First-principles data

| formula | space group | case | functional | remark | result |
|---|---|---|---|---|---|
| Lu2VAsO8 | I-4m2 | - | PBEsol | - | density 6.636 g/cc; mean NN distance 1.791 Å; lattice parameter a 6.981 Å; lattice parameter c 6.201 Å; mean separation ⟨d⟩ between arsenic and its 4 closest neighbors 1.696 Å; mean separation ⟨d⟩ between vanadium and its 4 closest neighbors 1.706 Å |
| rutile RuO2 | - | neutral oxygen vacancy defect (Vac_O), 24-atom host supercell | r²SCAN | - | N(E) within ~0.4 eV of EF 0.613 states/eV per atom |
| C40 VSi2 | - | (0001)-oriented surface, thickness t = 4.2 Å | PBEsol | - | N(E) within ~0.2 eV of EF 0.796 states/eV per atom |
| Hf2ZrS6 (hafnium zirconium sulfide) | C2/m | ultrathin sheet, layer number N = 1 | optB88-vdW | doubtful | effective mass of electrons 0.46 m₀ |
| ω-Zr | - | neutral single vacancy (Vac_Zr) (14-fold site), 36 atoms per supercell, pure elements as reference | EAM (force field) | - | defect formation enthalpy ΔHf 1.83 eV |
| ordered Mg0.5Zn0.5Sn0.75Ge0.25O3 | R3 | - | rigid-ion Morse (force field) | - | modulus of rigidity (Hill average) 67.64 GPa; VRH-averaged elastic modulus E 177.6 GPa; elastic stiffness coefficient c11 305.8 GPa; elastic stiffness coefficient c12 124.7 GPa; elastic stiffness coefficient c13 83.27 GPa; elastic stiffness coefficient c33 244.6 GPa |
| BiBr3 | C2/m | Si substituting for Bi, 1 in 8 | r2SCAN+D3(BJ) | - | total magnetic moment per cell 0.999 μB; largest atomic spin magnetic moment 0.281 μB |
| YSc2N3 (yttrium scandium nitride) | - | (110)-oriented film, ≈9-Å-thick layer, film plane {100} in the underlying cubic frame, outermost Y exchanged for In | r2SCAN+D3(BJ)-ATM | - | ionization energy 4.24 eV |
| WMo3Te8 | Imm2 | neutral Te vacancy (site 1 of 4), 24-atom cell, from the pure elements | rev-vdW-DF2 | - | defect formation enthalpy ΔHf 2.90 eV |
| Nb2C | P-3m1 | (10-10) surface, 8.1 Å film | PBEsol | - | mean NN distance 2.136 Å; vertical distance between the film's topmost and bottommost nuclei 6.673 Å; shortest interatomic distance 2.087 Å |
| ordered Sb2Te0.25S2.75 | - | ultrathin sheet | HSE06@PBE | - | theoretical E_gap 1.48 eV |
| ordered Sn0.5Si0.5O2 | P21 | - | MACE-MPA-0+D3(BJ) (machine-learned potential) | - | B0 29 GPa |